Calculations on a (010) slab of Y2Ni2Ga7Ge [Amm2] (nonmagnetic calculation) with r²SCAN yield a vacuum work function of 4.14 eV.
Calculations on a (-211) slab of Na13Pb2 [P-1] with r²SCAN yield a vacuum work function of 2.74 eV.
Calculations on the (110) surface of Ti2NbSi [P42/n] with r²SCAN yield a vacuum work function of 3.60 eV.
Calculations on a (111) slab of MgCu2-type SrAl2 with r²SCAN yield a vacuum work function of 2.22 eV.
Calculations on a (210) slab of ordered Ta0.5Nb0.5Tc [Fm-3m] with r²SCAN yield a vacuum work function of 4.04 eV.
Calculations on a (111) slab of NbSi [Cmcm] with r²SCAN yield a vacuum work function of 4.45 eV.
Calculations on a (010) slab of NbGaGe [Fdd2] with r²SCAN yield a vacuum work function of 3.81 eV.
With r2SCAN+rVV10, we obtain for a (101) slab of anilite (Cu7S4) a vacuum work function of 5.26 eV.